Calculated properties

We ran DFT (r2SCAN) on V2Ni3Ru3 (space group Pmmm) and found that its slope of ln(magnetic moment) vs. ln(volume) is 8.55 and its bulk modulus is 267 GPa. We ran r2SCAN+rVV10 on Mo2NbSe2Te4 (space group R3m) and found that its slope of ln(magnetic moment) vs. ln(volume) is 1.37 and its bulk modulus is 32.4 GPa. When MnNb6Ru (space group I4/mmm) is calculated with DFT (r2SCAN), the slope of ln(magnetic moment) vs. ln(volume) is 2.60 and the bulk modulus is 173 GPa. We ran DFT (r2SCAN) on AgCoCuLa2 (space group P21/m) and found that its slope of ln(magnetic moment) vs. ln(volume) is 0.84 and its bulk modulus is 51.6 GPa. When Ni5SSn (space group P4/mmm) is calculated with DFT (r2SCAN), the slope of ln(magnetic moment) vs. ln(volume) is 3.50 and the bulk modulus is 181 GPa. When YFe6Ge6 (space group P6/mmm) is calculated with DFT (r2SCAN), the slope of ln(magnetic moment) vs. ln(volume) is 0.86 and the bulk modulus is 127 GPa. When AsMgO6Pt (space group P-31c) is calculated with DFT (r2SCAN), the slope of ln(magnetic moment) vs. ln(volume) is 0.05 and the bulk modulus is 133 GPa. When Al6Mn6Sc (space group Imm2) is calculated with DFT (r2SCAN), the slope of ln(magnetic moment) vs. ln(volume) is 1.12 and the bulk modulus is 90.9 GPa.